DFT results

An F atom (bonded to 3 Zn of the surface) of reacted F2 (split into 2 × F (on Zn)) on fluorinated ZnO(10-10) surface of wurtzite, 11.9 F per nm² (0.75 nm⁻² coverage) was studied in HSE06 ΔSCF on r2SCAN+rVV10 geometries (remark: not checked against measurements; the surface is metastable, as it has a lower form; other products may be lower), where its ΔBE(F 1s) vs. F bonded to F in F2(g) equals -4.74 eV. Within PBEsol ΔSCF on r2SCAN geometries, a pair made of a F dopant on a N site and a Zn dopant on a Ga site in wurtzite gallium nitride (charge +1, atom: F with 3 Ga at 2.12 to 2.18 Å and 1 Zn at 2.43 Å, part of the defect) (remark: such values missed their lab check, which had only other elements) is found to have a F 1s BE shift referenced to the fluorine-on-nitrogen defect with charge +2 of -0.47 eV. Within PBEsol ΔSCF on r2SCAN+rVV10 geometries, an F atom (bonded to 2 Al of the surface; one of 2 alike) of reacted ClF3 (split into Cl (on Al) and 3 × F (on Al)) on uncovered (111) face of aluminum (0.91 nm⁻² coverage) (remark: not checked against measurements; other products may be lower) is found to have a ΔEB(F 1s) + Φ(adsorbate-free surface), relative to the average over 3 F bonded to Cl in gaseous ClF3 of -3.47 eV. An F atom (in F3S, which has no bond to the surface; bonded to S; F-S 1.58 Å) of reacted SF6 (split into F3S (with no bond to the surface), F (on In), F (on As) and F (on Ga)) on clean In0.5Ga0.5As(110) (0.69 nm⁻² coverage) was studied in r2SCAN ΔSCF on r2SCAN+rVV10 geometries (remark: not checked against measurements; the alloy is an ordered stand-in; other products may be lower; less sure, as electrons probably drifted into a level that the hole pulls down), where its F 1s core-electron binding energy shift (ΔCEBE) relative to F bound to S in an isolated SF6 molecule equals -2.16 eV and its core-hole screening part of the F 1s CLS relative to F bonded to S in an isolated SF6 molecule equals -2.38 eV. Within r2SCAN ΔSCF on r2SCAN+rVV10 geometries, an F atom (in C5HF6O2; bonded to C, and to Hf of the surface) of reacted hexafluoroacetylacetone (enol) (split into C5HF6O2 (on Hf) and H (on O)) on clean m-HfO2(-111) (0.76 nm⁻² coverage) (remark: not checked against measurements; other products may be lower) is found to have a core-level F 1s binding-energy shift relative to F bonded to C in gaseous Hhfac, a mean over 3 such atoms of -0.81 eV, an initial-state part of the F 1s shift (relative to F bonded to C in gaseous Hhfac, a mean over 3 such atoms) of 0.77 eV and a final-state (screening) part of the F 1s shift (relative to F bonded to C in gaseous Hhfac, a mean over 3 such atoms) of -1.58 eV. Within r2SCAN ΔSCF on r2SCAN+rVV10 geometries, an F atom (in CF; bonded to C) of reacted CF2 (split into CF (on Al and O) and F (on Al)) on amorphous Al2O3 surface at a coverage of 7.2 F atoms per nm² (0.90 nm⁻² coverage) (remark: not checked against measurements; one small patch, and a learned potential made the glass; the surface is metastable, as it has a lower form; other products may be lower) is found to have a F 1s core-electron binding energy shift (ΔCEBE) relative to F bound to C in an isolated CF2 molecule of -1.59 eV, an initial-state term of ΔEB(F 1s) relative to F attached to C in CF2 gas of 0.08 eV and a core-hole screening part of the F 1s CLS relative to F bonded to C in an isolated CF2 molecule of -1.67 eV. An F atom (bonded to Si of the surface; one of 3 alike) of reacted octafluorocyclobutane (split into C4F5 (on N and Si) and 3 × F (on Si)) on β-Si3N4 (0001) surface without adsorbates (0.67 nm⁻² coverage) was studied in HSE06 ΔSCF on r2SCAN+rVV10 geometries (remark: not checked against measurements; the surface is metastable, as it has a lower form; other products may be lower), where its F 1s core-electron binding energy shift (ΔCEBE) relative to F bound to C in an isolated C4F8 molecule equals -3.18 eV. Within r2SCAN ΔSCF on r2SCAN+rVV10 geometries, an F atom (in F4W; bonded to W; one of 2 alike) of the adsorbed product of the step WF5* → WF4* + F* (earlier: WF6 dissociates at its bond to F) on uncovered (0001) face of cobalt (1.19 nm⁻² coverage) (remark: not checked against measurements; the product may have lower forms) is found to have a BE(F 1s) + Φ(adsorbate-free surface) − BE(F 1s, F bonded to W in WF6 gas) of -3.85 eV, a F 1s BE shift, initial-state part (adsorbate-free surface WF added, reference: F bonded to W in gas-phase WF6) of -0.96 eV and an electronic relaxation part of the work-function-corrected fluorine 1s XPS shift vs. F attached to W in WF6 vapour (Φ of the adsorbate-free surface added) of -2.89 eV.